Simulation summary

Formula & Space group & System & Method & Remark & Formation energy per atom [eV atom⁻¹] \\
\hline
SSe₃TiW & P3m1 & - & rev-vdW-DF2 & - & -0.86 \\
FeGeSi & Cmmm & - & optB86b-vdW & doubtful: it includes the strain energy of another functional's geometry & -0.18 \\
LuNbO₄ & Cmmm & - & DFT (PBE) & - & -3.04 \\
Mn₃NPd & P-4m2 & - & MACE-MPA-0 (machine-learned potential) & doubtful & -0.29 \\
LiP₂SnTl & P-4m2 & - & DFT (PBE) & - & -0.11 \\
KLaO₆Zr₂ & Pmm2 & - & DFT (PBEsol) & - & -3.31 \\
Pb2CrMoO8 & I-4m2 & - & MS2 & doubtful: it includes the strain energy of another functional's geometry & -1.65 \\
In₂K₂O₇V₂ & P1 & - & PBE+U & - & -2.12 \\
BiPb₃Sb₅Te₁₂ & - & two-dimensional structure & DFT-LDA & doubtful: it includes the strain energy of another functional's geometry & -0.14 \\
Cd₂F₈MgZn & Immm & - & DFT (PBE) & doubtful: it includes the strain energy of another functional's geometry & -2.51 \\
Ag₂O₂₁Ta₈ & C2/m & - & r2SCAN meta-GGA & - & -2.81 \\
C₅SiSn₂ & R3m & - & PET-OMAD-S (machine-learned potential) & - & 1.04 \\
Cd₂S₄SeZn₃ & R3m & - & DFT (PBEsol) & - & -0.68 \\
ThCu2Ge2 & P4/nmm & - & PET-MAD-S 1.6 (machine-learned potential) & - & -0.50 \\
C₃Si₂Ta & P3m1 & - & PET-OMat-S (machine-learned potential) & - & -0.08 \\
Cs2PbSe3 & C2/m & - & DFT (PBEsol) & - & -0.76 \\